Computed values

At the r²SCAN + T-matrix and Boltzmann transport level, Zn at the Si position in 3C-SiC (neutral defect with 2 unpaired electrons, concentration 1 × 10²⁰ cm⁻³) (remark: this method missed its lab check; leaves out scattering by the defect's spin or reorientation; may not be converged in the phonon mesh; rough, as its spin state depends on the k-points) shows a LTC at 300 K with the defect modelled solely by its mass difference ΔM of 288 W m-1 K-1 and a κ_L (300 K, defect IFC perturbation only) of 214 W m-1 K-1.